DFT results

(2×1)-reconstructed silicon (100) surface with one fluorine atom bonded to each dimer atom, recoil ejection of F from the surface, kick along the outward normal to the F atom, which has 1 F-Si bond to the surface and is outermost, 1.18 nm² cell at 0 K; r2SCAN+rVV10 on r2SCAN geometries (remark: the same calculation in r2SCAN missed its lab check on differences between elements' cohesive energies); unrelaxed removal energy of neutral F (all atoms fixed): 5.76 eV
rearranged form of bare β-Si3N4(0001), recoil ejection of N from the surface, kick along the outward normal to the N atom, which has 3 N-Si bonds to the surface and lies 0.46 Å below the highest atom, 1.50 nm² cell at 0 K; PBEsol on r2SCAN geometries (remark: not checked against measurements); unrelaxed removal energy of neutral N (all atoms fixed): 9.78 eV
initially bare W(110), then modified (added H: 28.3 per nm²), recoil ejection of H from the surface, kick along the outward normal to the H atom, which has 1 H-W bond to the surface and is outermost, 0.85 nm² cell at 0 K; r2SCAN+rVV10 on r2SCAN geometries (remark: the same calculation in r2SCAN missed its lab check on differences between elements' cohesive energies); unrelaxed removal energy of neutral H (all atoms fixed): 2.51 eV
α-quartz SiO2(0001) with 9.7 F per nm², recoil ejection of F from the surface, kick along the outward normal to the F atom, which has 1 F-Si bond to the surface and is outermost, 1.44 nm² cell at 0 K; PBEsol on r2SCAN geometries (remark: not checked against measurements); unrelaxed removal energy of neutral F (all atoms fixed): 7.32 eV
(2×1)-reconstructed germanium (100) surface with one chlorine atom bonded to each dimer atom, recoil ejection of GeCl from the surface, kick along the outward normal to the group GeCl as a whole, which has 3 Ge-Ge bonds to the surface and whose Ge lies 2.03 Å below the highest atom, 1.28 nm² cell at 0 K; PBEsol on r2SCAN geometries (remark: the same calculation in r2SCAN missed its lab check on differences between elements' cohesive energies); single-point removal energy of neutral GeCl with no geometry optimization: 4.69 eV
Si0.5Ge0.5(100)-(2×1), with one H on each dimer atom, then modified (added HCl: 3.3 per nm²), recoil ejection of SiCl3 from the surface, kick along the outward normal to the group SiCl3 as a whole, which has 1 Si-Ge bond to the surface and whose Si lies 1.19 Å below the highest atom, 1.22 nm² cell at 0 K; PBEsol on r2SCAN geometries (remark: not checked against measurements); single-point removal energy of neutral SiCl<sub>3</sub> with no geometry optimization: 2.81 eV
bare rutile GeO2(110), recoil ejection of O from the surface, kick along the outward normal to the O atom, which has 2 O-Ge bonds to the surface and is outermost, 1.07 nm² cell at 0 K; DFT-r2SCAN (remark: not checked against measurements); unrelaxed removal energy of neutral O (all atoms fixed): 6.50 eV
Cl-modified Cu(111) (1.5 Cl nm⁻² added to the bare surface), recoil ejection of Cl from the surface, kick along the outward normal to the Cl atom, which has 3 Cl-Cu bonds to the surface and is outermost, 0.66 nm² cell at 0 K; RPBE on r2SCAN geometries (remark: the same calculation in r2SCAN missed its lab check on differences between elements' cohesive energies); unrelaxed removal energy of neutral Cl (all atoms fixed): 2.90 eV
initially bare TiN(100), then modified (N replaced by 2 O: 2.8 per nm²), recoil ejection of TiO from the surface, kick along the outward normal to the group TiO as a whole, which has 3 Ti-N and 2 Ti-O bonds to the surface and whose Ti lies 1.64 Å below the highest atom, 0.71 nm² cell at 0 K; DFT-r2SCAN (remark: not checked against measurements); single-point removal energy of neutral TiO with no geometry optimization: 6.92 eV
clean AlN(10-10), recoil ejection of N from the surface, kick 25° from the outward normal at a random open azimuth to the N atom, which has 3 N-Al bonds to the surface and is outermost, 0.93 nm² cell at 0 K; PBEsol on r2SCAN geometries (remark: not checked against measurements); unrelaxed removal energy of neutral N (all atoms fixed): 9.28 eV
monolayer of MoS2, with one top S in 16 missing, recoil ejection of S from the surface, kick along the outward normal to the S atom, which has 3 S-Mo bonds to the surface and is outermost, 1.40 nm² cell at 0 K; PBEsol on r2SCAN geometries (remark: not checked against measurements); unrelaxed removal energy of neutral S (all atoms fixed): 6.69 eV